Q: What does LDA give for Ga2AlInSb4 (space group #6)?
A: The E_mix (ref. GaAlSb2 and GaInSb2, both R3m) is 2.338 meV per atom.